First-principles data

WC predicts that AlIn [Fdd2] (remark: doubtful: it includes the strain energy of another functional's geometry) has a ΔE relative to the Pmma configuration of -14.77 meV atom⁻¹.